Computed values

We ran DFT-PBEsol on HfWCSi (R3m) (at 5 GPa) and found that its calculated band gap is 0.00 eV.